Simulation summary

Ta2O5 (Cmmm), (010) surface, 19.4 Å film
functional: r2SCAN
electron affinity: 4.47 eV
measured: Ta2O5 (phase not stated): electron affinity 3.3 eV

alpha-SnO (P4/nmm), sheet, 2 layers
functional: vdW-DF-C09
electron affinity: 3.45 eV
measured: SnO (P4/nmm): electron affinity 3.8 eV (printed film about 4 nm thick, UPS)

(010)-oriented Al₃AsP₂ surface (Imm2), t_film = 17.6 Å
functional: HSE06@PBE
electron affinity: 4.30 eV

α-SnS (Pnma), (110) surface, 9.5 Å film
functional: LDA
electron affinity: 4.53 eV
measured: SnS (Pnma): electron affinity 3.65 eV (single crystal, 300 K, XPS and IPES)

(111)-oriented Cu₂O surface (Pn3̄m), t_film = 4.9 Å
functional: PBEsol
electron affinity: 4.44 eV
measured: Cu2O (cuprite, Pn-3m): electron affinity 3.3 eV (approximate)

(112̄0)-oriented ordered AlP₀.₇₅As₀.₂₅ surface (R3m), t_film = 5.9 Å
functional: PBE+D3(BJ)
electron affinity: 5.11 eV

MoSSe (P3̄m1), sheet, 3 layers thick
functional: PBE
remark: doubtful
electron affinity: 4.68 eV

S₄SnTi (P2/m), sheet, 2 layers thick
functional: r2SCAN
electron affinity: 6.54 eV

(100)-oriented AlGaInN₃ surface (P2₁), t_film = 9.8 Å
functional: PBE
electron affinity: 4.02 eV

CdHg2Te3 (Imm2), (010) surface, 6.9 Å film
functional: revPBE+D3(BJ)
electron affinity: 3.50 eV

(110)-oriented chalcopyrite AgGaS₂ surface, t_film = 4.1 Å
functional: PBE
electron affinity: 3.90 eV

(010)-oriented Al₂GeO₇Si surface (Cm), t_film = 11.8 Å
functional: PBEsol
electron affinity: 4.22 eV